Calculated properties

## KGdP2O7·2H2O (P21/c)
DFT-r2SCAN results
average on-site harmonic force constant for potassium: 35 N/m
average on-site harmonic force constant for gadolinium: 243 N/m
average on-site harmonic force constant for hydrogen: 272 N/m
average on-site harmonic force constant for phosphorus: 1027 N/m
average on-site harmonic force constant for oxygen: 399 N/m

## Sn3O4 (P42/mbc), at a temperature of 300 K
DFT-r2SCAN results
κL along a: 5.3 W m-1 K-1
lattice thermal conductivity along the b axis: 5.3 W m-1 K-1
lattice thermal conductivity along the c axis: 11 W m-1 K-1

## Ag2S (P212121), holes
r2SCAN + spin-orbit coupling results
remark: The undoped crystal's own electrons and holes change the coefficient by 10 μV/K or more up to 10²⁰ per cm³ at 300 K, up to 10²⁰ at 600 K and up to 10²⁰ at 900 K, and the second set's often at heavier doping and lower temperature too. Those values, of which some even have their sign reversed, hang on the overlap, and on giving electrons and holes the same relaxation time. r2SCAN can close a real gap. HSE06 gives these bands a gap of 0.11 eV
thermoelectric power at 300 K and a carrier density of 1e+18 cm⁻³: -54 uV/K
thermoelectric power at 300 K and a carrier density of 1e+19 cm⁻³: -23 uV/K
thermoelectric power at 300 K and a carrier density of 1e+20 cm⁻³: 109 uV/K
thermoelectric power at 300 K and a carrier density of 1e+21 cm⁻³: 51 uV/K

## Ba2FeRuO6 (Fm-3m)
r2SCAN+U results
formation enthalpy: -2.26 eV atom⁻¹